Calculated properties

Q: What does PBEsol+DMFT give for ZrTiAs (space group I4/mmm) (P = 15 GPa)?
A: The maximum dynamically screened moment of a d shell in the paramagnetic state is 0.170 μ_B, the largest instantaneous d-shell moment m_inst is 1.638 μ_B and the quasiparticle mass renormalisation is 1.162.

Q: What does MVS give for Ba₂Cu₃AgO₄ (space group C2/m)?
A: The theoretical energy gap is 1.8 eV.

Q: What does r2SCAN+SOC give for CaZnTe₂ (space group P3̄1m)?
A: The cell volume per atom is 29 Å3/atom.

Task: estimate the OFR2 result for Ni₂CuGa (space group P4/mmm) (strained +2.25% in shear between [110] and [001]).
Answer: average DOS within approximately ±0.2 eV of the Fermi level 0.328 states/eV per atom, E(ε) − E(0) 2.273 meV per atom and shear stress 2.835 GPa

Task: estimate the PET-OMAD-S (machine-learned potential) result for Pt₂Cu₅Ni (space group I4/mmm) (-1% isotropic strain within the (100) plane).
Answer: E(ε) − E(0) 2.288 meV per atom and average in-plane stress (σxx + σyy)/2 (tensile > 0) -3.006 GPa

Q: What does PBEsol give for Nb4AlSiC2 (space group P-6m2) (remark: without LO-TO splitting)?
A: The highest Γ-point phonon frequency is 635 cm-1.

Q: What does LDA give for RhAu (space group P4/mmm)?
A: The theoretical energy gap is 0.0 eV.

Task: estimate the rVV10 result for Tl₂Ga₂STe₃ (space group P3m1).
Answer: compression modulus 26 GPa

Q: What does PET-OMAD-S (machine-learned potential) give for PTeS (space group C2/m)?
A: The E_form is 0.0 eV atom⁻¹.

Task: estimate the PET-OMAD-S (machine-learned potential) result for Sc₃Ag₂Zn₃ (space group P6̄2m).
Answer: wavenumber of the lowest-lying optical phonon at the Brillouin zone centre (negative if imaginary) 35.45 cm-1

Task: estimate the PBEsol result for Sc₂S₃ (space group R3̄) (P = 1.5 GPa).
Answer: wavenumber of the lowest-lying optical phonon at the Brillouin zone centre (negative if imaginary) 123.8 cm-1, mean clamped-ion dielectric constant 8.429, zero-frequency electronic refractive index (directional average) 2.903 and signed birefringence (nε − nω) -0.127

Q: What does PBEsol give for HfZrCSb (space group P6̄m2)?
A: The E_form is -0.9 eV atom⁻¹.

Q: What does HSE06 give for W₄Nb₃ (space group R3̄m)?
A: The cell volume per atom is 17 Å3/atom.

Q: What does rev-vdW-DF2 give for Sr₂SbAsH₂ (space group Pm)?
A: The cell volume per atom is 24 Å3/atom.

Q: What does rVV10 give for HfNbPtSe₆ (space group P3m1)?
A: The average DOS within approximately ±0.2 eV of the Fermi level is 0.341 states/eV per atom.

Task: estimate the HSE06 result for WRu₃Ge₄ (space group R3).
Answer: E_form -0.2 eV atom⁻¹

Q: What does HSE06 give for Li₂NbSbO₆ (space group R3̄) (using the Li₂NbBiO₆ cell parameters)?
A: The theoretical direct band gap is 4.600 eV.

Task: estimate the r2SCAN+rVV10 result for Ge₂ScSbSe₅ (space group R3m).
Answer: modulus of rigidity (Hill average) 17.05 GPa, aggregate Young's modulus Y (VRH) 43.48 GPa, C11 82.38 GPa, C12 32.20 GPa, C13 19.10 GPa and C33 29.42 GPa

Task: estimate the optB88-vdW result for SnSi₅ (space group P3m1) ((0001) biaxial strain, ε∥ = +3%, ε⊥ = 0).
Answer: E(ε) − E(0) 21.82 meV per atom and average in-plane stress (σxx + σyy)/2 (tensile > 0) 4.813 GPa

Task: estimate the PBEsol result for ZrSi₂C₃ (space group Imm2) (-2.4% isotropic strain within the (100) plane).
Answer: wavenumber of the lowest-lying optical phonon at the Brillouin zone centre (negative if imaginary) 173.2 cm-1

Task: estimate the PBEsol result for KFePb₂O₆ (space group R3) (remark: not the ground state).
Answer: transverse acoustic velocity vT in polycrystalline form 2.033 km s⁻¹ and Debye temperature from elastic constants 280.2 K

Task: estimate the r2SCAN result for CaLaPdZn₂ (space group Imm2) ((100) biaxial strain, ε∥ = +2.4%, ε⊥ = 0).
Answer: wavenumber of the lowest-lying optical phonon at the Brillouin zone centre (negative if imaginary) 71.73 cm-1

Q: What does TM give for CdMgSTe (space group Pmm2) (-0.75% isotropic strain within the (100) plane)?
A: The E(ε) − E(0) is 0.723 meV per atom and the average in-plane stress (σxx + σyy)/2 (tensile > 0) is -0.500 GPa.

Task: estimate the r2SCAN result for CsClF₆ (space group R3̄m) (-2% axial strain in the [112̄0] direction) (remark: doubtful: two programs disagree under PBEsol).
Answer: cell length a 5.730 Å and c lattice constant 15.24 Å